Crystal & Case & Functional & Remark & Mo 3d5/2 binding energy (referenced to the Fermi level, calibrated to one measured line) [eV] & Mo 3d5/2 binding energy shift relative to the substrate peak [eV] \\
\hline
(110) surface of molybdenum with a 2×1 superstructure of oxygen in threefold hollows at half-monolayer coverage & surface Mo atom (bonded to 2 O and 10 Mo, and to O of the adsorbate; 1.1 Å below the adsorbate-free surface's top heavy atom) beside reacted dicobalt hexacarbonyl tert-butylacetylene (rearranged), coverage = 0.55/nm2 & RPBE ΔSCF on r2SCAN+rVV10 geometries & its lab check passed, but had no case like this; other products may be lower & 228.36 & 0.46 \\